Crystal	Case	Method	Calculated band gap [eV]
GaTe	sheet	HSE06@PBE	2.0